Simulation summary

PET-MAD-S 1.6 (machine-learned potential) run on Cd3Zn2SeSTe3 (space group Cm) finished: lowest optical phonon at the zone centre (negative if imaginary) = 33.79 cm⁻¹
GGA-PBEsol run on InGaAl4N6 (space group Cm) finished: transverse speed of sound in a polycrystal = 4.681 km/s, elastic Debye temperature = 689.8 K
DFT-LDA run on NbO (space group Pm-3m), [111] axis strained by +1%, remaining dimensions unchanged finished: density of states within about 0.2 eV of the Fermi level = 0.395 states/eV per atom, energy relative to the unstrained cell = 1.716 meV/atom, uniaxial stress, positive in tension = 4.382 GPa
GGA-PBEsol run on TaRhNi2 (space group I-4m2) finished: phonon-limited resistivity at 300 K = 19.6 μΩ cm
r²SCAN run on Sc4HfTiIr6 (space group C2/m) finished: density of states within about 0.4 eV of the Fermi level = 0.442 states/eV per atom, highest zone-centre vibration of the computed cell = 293.5 cm⁻¹, energy of mixing from Sc2HfIr3 and Sc2TiIr3 in the Cmmm structure = 4.851 meV/atom
PET-OMat-S (machine-learned potential) run on ThCr2Si2-type GdIr2Si2, biaxially strained by +1% in the (001) plane finished: highest zone-centre vibration of the computed cell = 447.6 cm⁻¹, energy relative to the unstrained cell = 3.660 meV/atom, mean in-plane stress, positive in tension = 3.325 GPa
HSE run on MgCd2S3 (space group P-3m1), biaxially strained by +1.5% in the (0001) plane finished: computed smallest direct gap = 2.516 eV
HSE run on Cu3VS3Se (space group R3m), +1.5% uniaxial strain along [11-20], other dimensions held finished: computed band gap = 1.91 eV
HISS run on YPdP (space group P6_3/mmc), under biaxial strain of +3% in the (0001) plane, other dimensions fixed finished: energy relative to the unstrained cell = 36.01 meV/atom, mean in-plane stress, positive in tension = 9.561 GPa
PET-OMat-S (machine-learned potential) run on Sn2Ge3Se2Te3 (space group R3m) finished: lowest optical phonon at the zone centre (negative if imaginary) = 29.95 cm⁻¹
r2SCAN+SOC run on MoW2AlN4 (space group P3m1) finished: density of states within about 0.2 eV of the Fermi level = 0.559 states/eV per atom
PBEsol+D3(BJ) run on SiC (space group Cmmm), biaxially strained by -0.8% in the (001) plane finished: computed band gap = 0.00 eV; vs measured: unstrained SiC (3C): band gap = 2.3 eV (indirect; same value listed for 0 K and room temperature)